DFT results

Formula, Space group, System, Theory, Result
F1 O3 Ti2, "Pnnm, #58", -, r²SCAN+rVV10, "smallest eigenvalue of the plasma frequency tensor 1.16 eV; total solar absorptance of a smooth, flat surface 63 %; LSPR quality factor −ε′/ε″ (λ = 633 nm) 1.01; reflectivity at 633 nm 43 %; polarised reflectance contrast ΔR at 633 nm 66 points"
MoReO₆ (molybdenum rhenium oxide), "P4/mmm, #123", -, DFT-r2SCAN, "smallest eigenvalue of the plasma frequency tensor 4.65 eV; total solar absorptance of a smooth, flat surface 49 %; LSPR quality factor −ε′/ε″ (λ = 633 nm) 0.00; reflectivity at 633 nm 5 %; visible light transmittance of a film 10 nm thick 84 %; polarised reflectance contrast ΔR at 633 nm 0 points"
PdAlO₂ (palladium aluminum oxide), "R3̄m, #166", -, DFT-r2SCAN, "smallest eigenvalue of the plasma frequency tensor 1.07 eV; total solar absorptance of a smooth, flat surface 58 %; LSPR quality factor −ε′/ε″ (λ = 633 nm) 0.00; reflectivity at 633 nm 34 %; visible light transmittance of a film 10 nm thick 70 %; polarised reflectance contrast ΔR at 633 nm 18 points"
BaAcTe2, R-3m, -, r²SCAN+rVV10, "smallest eigenvalue of the plasma frequency tensor 3.56 eV; total solar absorptance of a smooth, flat surface 61 %; LSPR quality factor −ε′/ε″ (λ = 800 nm) 0.45"
intermetallic KCd₂, "Fd3̄m, #227", "wavelength: 800, thickness: 10", DFT-PBEsol, smallest eigenvalue of the plasma frequency tensor 4.55 eV; ratio of the second-largest to the largest principal plasma energy 1; reflectivity at 800 nm 72 %; LSPR quality factor −ε′/ε″ (λ = 800 nm) 1.00; L* 90; CIELAB red–green component -1
Tl2Te3Br, Cmcm, -, r²SCAN+rVV10, "smallest eigenvalue of the plasma frequency tensor 0.03 eV; total solar absorptance of a smooth, flat surface 36 %; LSPR quality factor −ε′/ε″ (λ = 633 nm) 3.33; reflectivity at 633 nm 70 %; polarised reflectance contrast ΔR at 633 nm 66 points"
NaCl-type ZrS, -, -, DFT-r2SCAN, "smallest eigenvalue of the plasma frequency tensor 9.05 eV; total solar absorptance of a smooth, flat surface 11 %; visible light transmittance of a film 200 nm thick 0.0 %"
intermetallic CaYAu₂, "Fm3̄m, #225", "wavelength: 633, thickness: 10", DFT-PBE, "smallest eigenvalue of the plasma frequency tensor 5.85 eV; reflectivity at 633 nm 45 %; LSPR quality factor −ε′/ε″ (λ = 633 nm) 0.45; L* 67; CIELAB red–green component 10; b* color value (+ yellow, − blue) -4"
CsCl-type YTl, -, -, DFT-r2SCAN, "smallest eigenvalue of the plasma frequency tensor 4.30 eV; total solar absorptance of a smooth, flat surface 37 %; reflectivity at 633 nm 62 %; visible light transmittance of a film 10 nm thick 20 %"
MgHgCd, P4mm, "wavelength: 300, thickness: 10", DFT-PBEsol, smallest eigenvalue of the plasma frequency tensor 8.37 eV; ratio of the second-largest to the largest principal plasma energy 0.98; reflectivity at 300 nm 87 %; LSPR quality factor −ε′/ε″ (λ = 300 nm) 4.54; L* 95; CIELAB red–green component -1
Lu₃Br₈ (lutetium bromide), "P3̄m1, #164", "wavelength: 633, thickness: 10", r²SCAN+rVV10, smallest eigenvalue of the plasma frequency tensor 0.09 eV; width of the transparency window above the lowest plasmon 0.34 eV; reflectivity at 633 nm 7 %; LSPR quality factor −ε′/ε″ (λ = 633 nm) 0.00; L* 35; CIELAB red–green component -2
LiCu₃S₈ (lithium copper sulfide), "R3̄, #148", -, DFT-r2SCAN, "smallest eigenvalue of the plasma frequency tensor 3.44 eV; total solar absorptance of a smooth, flat surface 54 %; LSPR quality factor −ε′/ε″ (λ = 633 nm) 0.01; reflectivity at 633 nm 18 %; visible light transmittance of a film 10 nm thick 86 %; polarised reflectance contrast ΔR at 633 nm 16 points"
I2 Sc2 Se1, "P3̄m1, #164", "wavelength: 633, thickness: 10", DFT-r2SCAN, "smallest eigenvalue of the plasma frequency tensor 0.19 eV; reflectivity at 633 nm 29 %; LSPR quality factor −ε′/ε″ (λ = 633 nm) 0.00; L* 59; CIELAB red–green component -13; b* color value (+ yellow, − blue) 34"
CsPdH₄ (cesium palladium hydride), "Cmcm, #63", "wavelength: 633, thickness: 10", r²SCAN+rVV10, smallest eigenvalue of the plasma frequency tensor 0.17 eV; width of the transparency window above the lowest plasmon 1.61 eV; reflectivity at 633 nm 35 %; LSPR quality factor −ε′/ε″ (λ = 633 nm) 0.00; L* 53; CIELAB red–green component 19
intermetallic LiBi₂, "P4/mmm, #123", -, DFT-r2SCAN, "smallest eigenvalue of the plasma frequency tensor 9.34 eV; total solar absorptance of a smooth, flat surface 4 %; LSPR quality factor −ε′/ε″ (λ = 250 nm) 0.00; reflectivity at 250 nm 6 %; visible light transmittance of a film 10 nm thick 37 %; polarised reflectance contrast ΔR at 250 nm 3 points"
Zr₆MoTe₂ (zirconium molybdenum telluride), "P6̄2m, #189", "wavelength: 633, thickness: 10", DFT-PBEsol, smallest eigenvalue of the plasma frequency tensor 2.38 eV; ratio of the second-largest to the largest principal plasma energy 0.56; reflectivity at 633 nm 59 %; LSPR quality factor −ε′/ε″ (λ = 633 nm) 0.09; L* 79; CIELAB red–green component 0.00
intermetallic Ir₄PtBe₇, "P4/mmm, #123", "wavelength: 633, thickness: 10", r²SCAN+rVV10, "smallest eigenvalue of the plasma frequency tensor 3.08 eV; reflectivity at 633 nm 49 %; LSPR quality factor −ε′/ε″ (λ = 633 nm) 0.08; L* 72; CIELAB red–green component 6; b* color value (+ yellow, − blue) 4"
YCCl, P21/c, -, r²SCAN+rVV10, "smallest eigenvalue of the plasma frequency tensor 0.18 eV; total solar absorptance of a smooth, flat surface 64 %; LSPR quality factor −ε′/ε″ (λ = 633 nm) 0.00; reflectivity at 633 nm 25 %; visible light transmittance of a film 10 nm thick 76 %; polarised reflectance contrast ΔR at 633 nm 20 points"
intermetallic Ca₂Hg, "Pnma, #62", -, r²SCAN+rVV10, "smallest eigenvalue of the plasma frequency tensor 2.18 eV; total solar absorptance of a smooth, flat surface 34 %; LSPR quality factor −ε′/ε″ (λ = 300 nm) 0.06; ratio of the second-largest to the largest principal plasma energy 0.59"
Ti2O2NI, P21/m, -, DFT-r2SCAN, "smallest eigenvalue of the plasma frequency tensor 0.09 eV; total solar absorptance of a smooth, flat surface 58 %; LSPR quality factor −ε′/ε″ (λ = 633 nm) 1.00; reflectivity at 633 nm 50 %; visible light transmittance of a film 10 nm thick 81 %"
intermetallic LiPtAl₂, "Fm3̄m, #225", "wavelength: 800, thickness: 10", DFT-PBEsol, smallest eigenvalue of the plasma frequency tensor 7.01 eV; ratio of the second-largest to the largest principal plasma energy 1; width of the transparency window above the lowest plasmon 0.00 eV; reflectivity at 800 nm 90 %; LSPR quality factor −ε′/ε″ (λ = 800 nm) 4.89; L* 53
intermetallic Au₂Zn₂Sn, "I4/mmm, #139", "wavelength: 633, thickness: 10", DFT-PBEsol, smallest eigenvalue of the plasma frequency tensor 5.05 eV; ratio of the second-largest to the largest principal plasma energy 1; reflectivity at 633 nm 73 %; LSPR quality factor −ε′/ε″ (λ = 633 nm) 0.86; L* 88; CIELAB red–green component 0.00
CdI₃ (cadmium iodide), "Pmmn, #59", -, r²SCAN+D4, "smallest eigenvalue of the plasma frequency tensor 0.00 eV; LSPR quality factor −ε′/ε″ (λ = 633 nm) 0.00; reflectivity at 633 nm 53 %; total solar absorptance of a smooth, flat surface 54 %"
B2 ScPt, -, "wavelength: 633, thickness: 10", DFT-PBE, smallest eigenvalue of the plasma frequency tensor 7.09 eV; width of the transparency window above the lowest plasmon 0.00 eV; reflectivity at 633 nm 61 %; LSPR quality factor −ε′/ε″ (λ = 633 nm) 0.83; L* 73; CIELAB red–green component 9